Computed values

The (010) surface of cotunnite-type calcium fluoride (7.3-Å-thick slab) was studied in PET-MAD-S 1.6+D3(BJ) (machine-learned potential), where its surface energy equals 0.86 J/m2. As measured, CaF2 (Fm-3m) has a surface energy of 0.45 J/m² (298 K). The (010) surface of ZrGeSi (Fdd2) (4.6 Å film) was studied in optB88-vdW (remark: doubtful: it includes the strain energy of another functional's geometry), where its surface energy equals 1.57 J/m2. Within r2SCAN, the (110) surface of cubic MoRuSi (F-43m, No. 216) (4.1-Å-thick slab) is found to have a surface energy of 2.47 J/m2. The (101) surface of Zr2Ir (I4/mcm) (4.3 Å film) was studied in PBEsol, where its surface energy equals 1.91 J/m2. The (100) surface of PtBi2 (I4/mmm) (6.8 Å film) was studied in LDA (remark: doubtful: it includes the strain energy of another functional's geometry), where its surface energy equals 0.76 J/m2. The (110) surface of orthorhombic tin monosulfide (SnS) (Pnma, No. 62) (9.4-Å-thick slab) was studied in WC (remark: doubtful), where its surface energy equals 0.51 J/m2. The (100) surface of orthorhombic WMo2 (Fmmm, No. 69) (4.7-Å-thick slab) was studied in EAM (force field), where its surface energy equals 2.66 J/m2. The (100) surface of tetragonal LaRhGe3 (I4mm, No. 107) (6.6-Å-thick slab) was studied in vdW-DF-C09 (remark: doubtful: it includes the strain energy of another functional's geometry), where its surface energy equals 1.28 J/m2. Within PET-OMat-S (machine-learned potential), the (100) surface of tetragonal ZrWTe8 (P422, No. 89) (6.5-Å-thick slab) is found to have a surface energy of 0.07 J/m2. Within PBEsol, the (100) surface of orthorhombic TiMoSi2 (Pmn21, No. 31) (7.9-Å-thick slab) (remark: doubtful: it includes the strain energy of another functional's geometry) is found to have a surface energy of 2.13 J/m2. The (010) surface of orthorhombic TaNb (Cmmm, No. 65) (9.3-Å-thick slab) was studied in SevenNet-0 (machine-learned potential), where its surface energy equals 2.36 J/m2. The (100) surface of orthorhombic TaVN2 (Imm2, No. 44) (4.3-Å-thick slab) was studied in MACE-MPA-0 (machine-learned potential), where its surface energy equals 2.09 J/m2.